Density: theory against experiment

AlF3 (R32)
- experiment: 3.197 g/cm³ (hexagonal, calculated from crystal structure)
- calculated, r2SCAN: 3.14 g/cm³

B2 RhAl (Pm-3m)
- experiment: 8.1 g/cm³ (X-ray)
- calculated, PBEsol: 8.214 g/cm³
- calculated, LDA: 8.373 g/cm³
- calculated, PBE: 7.978 g/cm³
- calculated, r2SCAN: 8.17 g/cm³

Ta2Be17 (R-3m)
- experiment: 5.05 g/cm³ (X-ray density)
- experiment: 5.041 g/cm³ (X-ray density)
- experiment: 5.1 g/cm³
- calculated, r2SCAN: 5.14 g/cm³

ZnF2·4H2O (Pca21)
- experiment: 2.309 g/cm³
- calculated, r2SCAN+rVV10: 2.42 g/cm³